DFT results

* AlN, N_{i} defect, spin-polarized, total moment 1 μB at charge state 0 and 0 μB at charge state -1: r2SCAN (remark: such values missed their lab check) emission width at 0 K (hole capture at charge -1) 0.48 eV
* monoclinic ZrO2 (space group P21/c), interstitial C, net spin 1 μB at charge -3 and 0 μB at charge -4, in a metastable form at charge -4: DD-r²SCAN (remark: one charge is never the lowest (negative U); the same atoms are lower as another defect; the host also self-traps holes; such values missed their lab check) emission width at 0 K (hole capture at charge -4) 0.46 eV